Calculated properties

compound & space group & system & method & remark & result \\
\hline
CaLa4Au5 & - & (110) film, about 10 Å thick ({110} on the underlying cubic axes), with Li for the outermost Ca & DFT (PBEsol) & - & mean distance to the nearest neighbour 2.967 Å; height between the outermost atoms 8.093 Å; distance from a replaced site to the nearest atom of the rest of the film 2.720 Å \\
β-HgS & F$\bar{4}$3m, No. 216 & substitutional nickel impurity at the mercury site ($\mathrm{Ni_{Hg}}$), 1 of 16 replaced & r2SCAN+rVV10 & doubtful: the run may have ended in a false, metastable or unconverged electronic or spin state & net spin moment of the cell 2.074 μB \\
intermetallic Co$_2$Ag$_2$Cu & - & film with its surfaces parallel to the (001) planes, thickness t ≈ 11 Å (ordered-cell indices), Ru substitution at the outermost Ag sites & PBEsol+DMFT & - & largest lasting moment of a d shell in the paramagnet 1.074 μB; largest instantaneous moment of a d shell 1.682 μB; mass enhancement of the quasiparticles 2.288 \\
tetragonal intermetallic AgAl$_3$ & P4/nmm, No. 129 & (110) surface, 4.1 Å thick & DFT (PBEsol) & - & density of states within about 0.2 eV of the Fermi level 0.464 states/eV per atom \\
monoclinic CsCu$_2$Cl$_2$I & P2$_1$/m, No. 11 & - & HSE12s & - & computed band gap 3.8 eV \\
CdSiP$_2$ chalcopyrite & - & substitutional nickel impurity at the cadmium site ($\mathrm{Ni_{Cd}}$), 1 of 10 replaced & r2SCAN+rVV10 & - & substitution energy 0.9 eV \\
rhombohedral LaCuO$_3$ & - & substitutional germanium impurity at the copper site ($\mathrm{Ge_{Cu}}$), 1 of 8 replaced & PBEsol+DMFT & - & largest lasting moment of a d shell in the paramagnet 0.428 μB; largest instantaneous moment of a d shell 0.997 μB \\
hexagonal GdInO$_3$ & - & substitutional hafnium impurity at the gadolinium site ($\mathrm{Hf_{Gd}}$) (site 2 of 2), 1 of 6 replaced & r2SCAN meta-GGA & doubtful & net spin moment of the cell 35.06 μB; largest spin moment on one atom 6.935 μB \\
orthorhombic CoNiB (cobalt nickel boride) & Fdd2, No. 43 & substitutional iron impurity at the cobalt site ($\mathrm{Fe_{Co}}$), 1 of 8 replaced & r2SCAN meta-GGA & - & lattice constant a 7.874 Å; lattice constant b 9.293 Å; lattice constant c 6.086 Å; mean distance from the doped site to its 4 nearest neighbours 2.080 Å; change in volume per atom 1.181 % \\
Sr5CaHfO8 & Immm & - & DFT (PBEsol) & - & computed band gap 3.7 eV \\
InGa4AlN6 & P3 & - & r2SCAN meta-GGA & - & lattice constant a 5.601 Å; lattice constant c 5.235 Å; density 5.892 g/cm³; mean distance to the nearest neighbour 1.938 Å; mean distance from N to its 4 nearest neighbours 1.978 Å \\
hexagonal NaBeP (sodium beryllium phosphide) & P$\bar{6}$m2, No. 187 & - & r2SCAN meta-GGA & - & lattice constant a 3.664 Å; lattice constant c 4.456 Å \\